Computed values

[r2SCAN+rVV10] trigonal BiCaRbBr6 (P312): valence-band hole effective mass within the ab plane = 10 m_0, hole mass parallel to the c-axis = 7.0 m_0
[r2SCAN+U+rVV10] trigonal CrZnRbCl6 (P312): valence-band hole effective mass within the ab plane = 11 m_0, hole mass parallel to the c-axis = 14 m_0
[r2SCAN] Rb2BaPu2O7 (I4/mmm): valence-band hole effective mass within the ab plane = 3.0 m_0
[r2SCAN+rVV10] trigonal In3SeCl7 (P3m1): valence-band hole effective mass within the ab plane = 27 m_0, hole mass parallel to the c-axis = 2.3 m_0
[r2SCAN] orthorhombic HfCa2S4 (Cmmm): hole mass parallel to the c-axis = 0.34 m_0, effective hole mass parallel to b = 1.4 m_0, hole eff. mass (a direction) = 1.6 m_0
[r2SCAN] rhombohedral CdRa2B6O12 (R-3): valence-band hole effective mass within the ab plane = 2.5 m_0, hole mass parallel to the c-axis = 10 m_0
[r2SCAN] NaLaSiO4 (Pnma): hole mass parallel to the c-axis = 2.3 m_0, effective hole mass parallel to b = 3.0 m_0, hole eff. mass (a direction) = 7.6 m_0
[r2SCAN+U] tetragonal FeRb2IF6 (I4/mmm): valence-band hole effective mass within the ab plane = 4.9 m_0
[r2SCAN+U] PrCrTeO6 (P-31c): valence-band hole effective mass within the ab plane = 6.1 m_0, hole mass parallel to the c-axis = 13 m_0
[r2SCAN+U] CaNiP2O7 (P21/c): hole mass parallel to the c-axis = 3.1 m_0, effective hole mass parallel to b = 4.8 m_0, hole effective mass along a* = 30 m_0
[r2SCAN] trigonal SnInRbF6 (P312): valence-band hole effective mass within the ab plane = 3.7 m_0, hole mass parallel to the c-axis = 42 m_0
[r2SCAN] BaPdWO6 (P312): valence-band hole effective mass within the ab plane = 1.4 m_0, hole mass parallel to the c-axis = 3.4 m_0
[r2SCAN+rVV10] triclinic CsPBr3 (P-1): hole effective mass mh* at 8° from the (001) normal = 0.49 m_0, hole mass mh at 8° off the b-axis = 3.1 m_0, hole band mass in a direction inclined at 3° to [100] = 3.8 m_0
[r2SCAN+rVV10] rhombohedral NaCmSe2 (R-3m): valence-band hole effective mass within the ab plane = 1.0 m_0, hole mass parallel to the c-axis = 1.2 m_0
[r2SCAN] monoclinic CrLi3H7 (Cm): hole mass 3° off [10−1] = 25 m_0, effective hole mass parallel to b = 34 m_0
[r2SCAN] chalcopyrite MgSiAs2 (I-42d): valence-band hole effective mass within the ab plane = 0.56 m_0, hole mass parallel to the c-axis = 0.27 m_0
[r2SCAN+rVV10] Na2Pb2US6 (C2/m): effective hole mass parallel to b = 0.54 m_0, hole eff. mass (9° from bc-plane normal) = 0.74 m_0, hole effective mass mh* at 9° from [001] = 5.2 m_0
[r2SCAN+rVV10] tetragonal ThK2I2Br4 (I4/mmm): valence-band hole effective mass within the ab plane = 3.0 m_0, hole mass parallel to the c-axis = 0.70 m_0
[r2SCAN+U] triclinic Mn7F18 (P-1): hole eff. mass (a direction) = 1.4 m_0
[r2SCAN] monoclinic Hg3GeS2F6 (C2/m): hole effective mass mh* at 4° from [001] = 1.5 m_0, hole eff. mass (4° from bc-plane normal) = 4.0 m_0, effective hole mass parallel to b = 5.9 m_0
[r2SCAN+U+rVV10] trigonal NiYRbCl6 (P312): valence-band hole effective mass within the ab plane = 7.3 m_0, hole mass parallel to the c-axis = 20 m_0
[r2SCAN+rVV10] monoclinic CdK2SbH (P2_1/m): effective hole mass parallel to b = 0.16 m_0, hole band mass in a direction inclined at 7° to [100] = 29 m_0
[r2SCAN+rVV10] monoclinic ReI3 (P2_1/m): hole band mass in a direction inclined at 4° to [100] = 2.9 m_0, hole effective mass mh* at 4° from the (001) normal = 4.8 m_0, effective hole mass parallel to b = 5.4 m_0
[r2SCAN] tetragonal Ag3KRb4F12 (I4/mmm): valence-band hole effective mass within the ab plane = 1.5 m_0, hole mass parallel to the c-axis = 8.9 m_0
[r2SCAN+rVV10] Rb3Y2BiSe6 (C2/m): hole band mass in a direction inclined at 2° to [100] = 0.99 m_0, effective hole mass parallel to b = 1.0 m_0, hole effective mass mh* at 2° from the (001) normal = 12 m_0
[r2SCAN+U] YbFeTeO6 (P-31c): valence-band hole effective mass within the ab plane = 2.5 m_0, hole mass parallel to the c-axis = 4.0 m_0
[r2SCAN+rVV10] trigonal SnMg2K3Cl9 (P-3m1): valence-band hole effective mass within the ab plane = 1.8 m_0, hole mass parallel to the c-axis = 36 m_0
[r2SCAN] monoclinic V2TiBaO8 (C2/m): effective hole mass parallel to b = 1.4 m_0, hole mass 12° off [10−1] = 4.2 m_0, hole mass 20° off [101] = 12 m_0
[r2SCAN+rVV10] trigonal Mg2SrCs3Cl9 (P-3m1): valence-band hole effective mass within the ab plane = 2.3 m_0, hole mass parallel to the c-axis = 2.7 m_0
[r2SCAN+rVV10] rhombohedral YLaBa3S6 (R-3c): valence-band hole effective mass within the ab plane = 2.7 m_0, hole mass parallel to the c-axis = 3.6 m_0
[r2SCAN] monoclinic Rh2InLi3O6 (C2/m): hole band mass in a direction inclined at 17° to [100] = 3.3 m_0, effective hole mass parallel to b = 8.2 m_0, hole effective mass mh* at 17° from the (001) normal = 15 m_0
[r2SCAN+rVV10] tetragonal Sr4SeS3 (P4/mmm): valence-band hole effective mass within the ab plane = 0.64 m_0, hole mass parallel to the c-axis = 2.5 m_0